Computed values

RbYO2 in R-3m, Y vacancy, in the growth that favours it most by r2SCAN with HSE06 band edges -> formation energy ΔE_f with the Fermi level at the center of the bandgap 1.61 eV